r²SCAN+SOC predicts that Cd₃ZnTe₄ (#6) (remark: doubtful: it includes the strain energy of another functional's geometry) has a formation energy of -0.5 eV per atom.
GGA-PBEsol predicts that Cd₃PbSe₄ (#221) has a transverse speed of sound in a polycrystal of 1.953 km/s and an elastic Debye temperature of 226.0 K.
LDA gives AgAuCaGeTe₄ (#82) a formation energy of -0.3 eV per atom.
PBEsol+D3(BJ)-ATM predicts that GaAlBP₃ (#44) has a bulk modulus of 109 GPa.
GGA-PBEsol predicts that Pb₄SSe₂Te (#12) (remark: doubtful) has an electron effective mass of 0.11 electron masses.
GGA-PBEsol predicts that famatinite Cu₃SbS₄ (#121) (+2.4% biaxial strain in (100), no Poisson relaxation) has a density of states within about 0.2 eV of the Fermi level of 0.327 states/eV per atom, an energy relative to the unstrained cell of 11.32 meV/atom and a mean in-plane stress, positive in tension of 3.740 GPa.
HSE gives Rb2Mg2PAs (P4mm) a calculated band gap of 2.0 eV.
LDA predicts that CaMg₂S₃ (#71) has a hole mass (harmonic mean over directions) of 0.522 m_e.